Calculated properties

| formula | space group | case | theory | remark | result |
|---|---|---|---|---|---|
| α-Al2O3 | R-3c | vacancy of O next to interstitial H, charge -3, atom: Al with 1 H at 1.66 Å, 3 O at 2.00 to 2.59 Å and 4 Al at 2.50 to 2.59 Å, 1.1 Å from the defect | HSE06 ΔSCF on r²SCAN geometries | such values missed their lab check, which had only other elements | Al 2p core-level shift relative to the perfect crystal -3.98 eV |
| wurtzite AlN | - | N_i–B_Al center, charge +3, atom: Al with 4 N at 1.83 to 2.31 Å, 3.1 Å from the defect | PBEsol ΔSCF on r²SCAN geometries | such values missed their lab check, which had only other elements | Al 2p core-level shift relative to the perfect crystal 1.98 eV |
| amorphous Al2O3/amorphous SiO2 heterostructure | - | Al atom (bonded to 4 O at 1.70 to 1.80 Å; 2.3 Å from the defect's centre; at the interface) at interstitial H (charge +1; 1.5 Å into the amorphous SiO2 from the interface) in a stack | HSE06 ΔSCF | atoms' shifts narrowly missed their lab check; one small model of the interface; includes a wider rearrangement of the stack; the frozen core made Al's shifts 12% off in test molecules; not converged with the cell's size | Al 2p core-level shift (CLS) referenced to the same atom in the defect-free cell 0.36 eV |